Computed values

We ran BLYP on the Nb-W compound NbW7 (P4/mmm, No. 123) and found that its density of states within about 0.4 eV of the Fermi level is 0.436 states/eV per atom.
We ran r2SCAN+rVV10 on the (100) surface of Si2C (I-4m2) (4.9 Å film) and found that its density of states within about 0.2 eV of the Fermi level is 0.272 states/eV per atom.
When the (101) surface of Nb-Al compound Nb5Al3 (I4/mcm, No. 140) (film 11.3 angstroms in thickness) is calculated with hybrid DFT (HSE06), the calculated band gap is 0.00 eV.
We ran DFT (PBEsol) on the (11-20) surface of θ-tantalum nitride (P-6m2, No. 187) (film 8.8 angstroms in thickness) and found that its density of states within about 0.2 eV of the Fermi level is 0.503 states/eV per atom.
We ran AM05+U on barium cobalt oxide (Ba5Co5O14) (P-3m1, No. 164) and found that its largest spin moment on one atom is 3.194 μB.
We ran DFT (PBEsol) on the Mn-Pt-Zn compound MnPt2Zn8 (Immm, No. 71) (remark: not the ground state) and found that its lowest optical phonon at the zone centre (negative if imaginary) is 29.02 cm⁻¹.
We ran optPBE-vdW on Au_Zn in ordered Cd0.5Zn0.5SiAs2 (I-4, No. 82) (1 out of 8) and found that its calculated widest gap near the Fermi level is 0.535 eV and its calculated gap between filled and empty levels is 0.000 eV.
When cesium chromium sulfide (Cs4CrS4) (I-42m, No. 121) is calculated with DFT (PBEsol), the volume is 35.3 Å³ per atom.